DFT results

formula; space group; case; theory; remark; result
Na2HCl; P4/mmm; -; r²SCAN; -; "strong-absorption onset (α = 10 μm⁻¹) 4.917 eV; reflectance at 589 nm 6.268 %; RI at 589 nm 1.668; Im(ñ) at 589 nm 0.000; RI at 193 nm 1.622; Im(ñ) at 193 nm 0.898"
BaPbBi2; Cmcm; constrained to the BaSnBi2 lattice; v2-sregTM; -; theoretical VBM–CBM gap 0.00 eV
AgCu2Al4; R-3m; -; GGA-PBEsol; without LO-TO splitting; top zone-centre optical mode 307 cm^-1
Ti2Fe2RhNiAl2; P-4m2; -; HSE; doubtful: it includes the strain energy of another functional's geometry; E_f -0.50 eV/atom
Ir2Ga2Sn; P-3m1; -; DFT-LDA; -; mean atomic volume 16.9 Å³ per atom
W6PtAl; Pm-3; -; MACE-MPA-0 (machine-learned potential); -; lowest Γ-point phonon frequency excluding acoustic modes (imaginary reported as negative) 76.94 cm^-1
MnCoSi; P-62m; -; MACE-MPA-0 (machine-learned potential); -; "elastic modulus C44 134.9 GPa; isotropic Poisson ratio (VRH) 0.300; polycrystalline longitudinal sound velocity 6.179 km s⁻¹; transverse sound velocity vt of the polycrystalline aggregate 3.305 km s⁻¹; elastic Debye temperature θD 482.8 K"
LuMn2Si2; I4/mmm; -; r²SCAN; -; magnetic moment 0.90 μB per atom
YZnGa; P-6m2; -; r²SCAN; -; mean atomic volume 20.0 Å³ per atom
PtLi7; Fm-3m; -; MACE-MPA-0 (machine-learned potential); -; "polycrystalline shear modulus in the Voigt-Reuss-Hill approximation 8.70 GPa; E_VRH 23.56 GPa; elastic modulus C11 30.09 GPa; elastic modulus C12 25.40 GPa; elastic modulus C44 19.19 GPa; isotropic Poisson ratio (VRH) 0.354"
Ga2Sc2Se3Te3; P2/m; -; r²SCAN; -; N(E) within ~0.2 eV of EF 0.174 states/eV per atom
LuHfZr2N4; P2/m; -; GGA-PBEsol; -; lowest Γ-point phonon frequency excluding acoustic modes (imaginary reported as negative) 124.7 cm^-1
Pd2AgGe; P4/mmm; -; GGA-PBEsol; without LO-TO splitting; top zone-centre optical mode 210 cm^-1
Y3GaSe2; Immm; under an applied pressure of 6 GPa; SCAN; -; N(E) within ~0.2 eV of EF 0.194 states/eV per atom
Mo8Ni; I4/mmm; -; r²SCAN; -; "density ρ 10.06 g/cm3; average distance from each atom to its closest neighbor 2.677 Å; cell parameter a 9.289 Å; unit-cell edge length c 3.163 Å; average distance from the Mo site to the atoms in its nearest-neighbour shell 2.820 Å"
K2Ga2As3; P21/c; -; r²SCAN; -; harmonic mean of the directional hole effective masses 0.414 m_e